DFT results

When AuMg<sub>2</sub>GaO<sub>4</sub> (space group I-42m) is calculated with hybrid DFT (HSE06), the formation energy is -1.80 eV/atom.

We ran PET-OMAD-S (machine-learned potential) on Ta<sub>4</sub>V<sub>3</sub> (space group P6/mmm) and found that its formation energy is -0.02 eV/atom.

When PbGe<sub>3</sub> (space group C2/m) is calculated with hybrid DFT (HSE06), the formation energy is 0.19 eV/atom.

When VMoGe4 (space group Cmmm) is calculated with DFT (r2SCAN), the formation energy is -0.09 eV/atom.